DFT results

At the r2SCAN+rVV10 level, the reaction O-H* + Ru(tmm)(CO)3 → O-Ru(CO)3(tmm·H)* (Ru(tmm)(CO)3 = tricarbonyl(trimethylenemethane)ruthenium) at a full inhibitor layer of aniline (bound by aniline + OH* → C6H6N* + H2O; 2.7 per nm²), less one molecule per cell, on non-crystalline TiO₂ with 4.1 surface OH groups per square nanometer (1.46 nm² surface unit cell) (remark: an unconfirmed saddle; one patch of a glass that a learned potential made) shows a Bader net atomic charge of the reacting O at the saddle point of -1.19 e, a Bader net atomic charge of the reacting H at the saddle point of 0.29 e, a Bader net atomic charge of the reacting Ru at the saddle point of 0.95 e and a Bader net atomic charge of the reacting C at the saddle point of -0.23 e.
According to transition-state theory on rev-vdW-DF2//r2SCAN+rVV10, the reaction OH* + EtOH → OEt* + H2O (EtOH = ethanol) on non-crystalline Ta₂O₅ with 4.7 surface OH groups per square nanometer (1.27 nm² supercell, gas pressure 10 Pa) (remark: this method missed its lab check on sticking probabilities; one patch of a glass that a learned potential made; the slab has a lower form) has an Arrhenius activation energy at 250 °C, relative to the adsorbed state of 0.56 eV, a lg(k/s⁻¹) for the reaction starting from the adsorbed state, 250 °C of 7.2, a log10 of the back-reaction rate constant in s⁻¹ at 250 °C of 9.0 and a log10 of the probability of reaction per gas-surface collision at 250 °C of -1.0.
At the transition-state theory on HSE06-D3(BJ)//r2SCAN+rVV10 level, NH3 adsorbed on a full inhibitor layer of bis(dimethylamino)dimethylsilane (bound by SiMe2(NMe2)2 + H* → SiC4H12N* + C2H7N; 2.1 per nm²) on amorphous SiO2 with 4.1 OH per nm² (1.45 nm² cell, gas at 10 Pa) (remark: r2SCAN+rVV10 missed its lab check on layers' densities and losses; one patch of a glass that a learned potential made; the slab has a lower form) shows a log10 of the equilibrium fractional coverage by the intact molecule at 250 °C, ignoring reactions of -8.6.
According to transition-state theory on r2SCAN+rVV10, the reaction O-[C4H12NSi]* + MoF6 → O-MoF5* + [C4H12NSi]F at a full inhibitor layer of bis(dimethylamino)dimethylsilane (bound by SiMe2(NMe2)2 + H* → SiC4H12N* + C2H7N; 1.8 per nm²), less one molecule per cell, on non-crystalline Al₂O₃ with 7.2 surface OH groups per square nanometer (1.11 nm² supercell, gas pressure 10 Pa) (remark: not checked against measurements; from a constrained structure, not a true saddle; one patch of a glass that a learned potential made; other bonds change too; the slab has a lower form; with estimated vibrations) has a common logarithm of the net per-site reaction rate in s⁻¹ at 250 °C, competition from other reactions ignored of 1.1, a common logarithm of the net per-site reaction rate in s⁻¹ at 400 °C, competition from other reactions ignored of 0.7 and a common logarithm of the net per-site reaction rate in s⁻¹ at 550 °C, competition from other reactions ignored of 0.4.
According to HSE06 ΔSCF on r2SCAN geometries, a Zn atom (neighbours O at 1.92, 1.97 and 1.99 Å; H at 1.79 Å; nearest metal Zn at 2.88 Å; 1.79 Å from the defect) at an O vacancy holding one H (charge +1; as H on metal; the missing O was bonded to 1 In and 2 Zn; nearest metals Zn at 1.9 Å, In at 2.1 Å, Zn at 2.4 Å, Zn at 3.0 Å and Zn at 3.0 Å) in amorphous In-Ga-Zn oxide (In:Ga:Zn = 1:3:6) (remark: not checked against measurements; a learned potential made the glass; without the cell's charged background, about 0.2 eV higher per unit of positive charge) has a Zn 2p XPS binding energy shift vs. the mean over Zn atoms in the defect-free film of 0.52 eV.
At the r2SCAN + T-matrix and Boltzmann transport level, a P substitutional on Si in beta-Si₃N₄ (defects of charge +1 at 1×10²⁰ cm⁻³, no scattering by free electrons or holes, mean over crystal directions) (remark: this method missed its lab check on dopants that give free carriers; this method makes the pure crystal's conductivity far too high) shows a κL (300 K, defect mass perturbation only) of 204 W m⁻¹ K⁻¹.
At the DD-RSH-CAM level, C on Nb's site in B-Nb2O5 in C2/c (remark: this method missed its lab check) shows a maximum stable charge state, q_max of 3 e and a lowest stable charge state q of -1 e.
According to rev-vdW-DF2, the CH₂CH₂CH₂CH₂CH₂CH ring adsorbed on Ni(111) (remark: this method missed its lab check) has a ΔE_form (ref. CH₄(g) and H₂(g)) of 4.00 eV.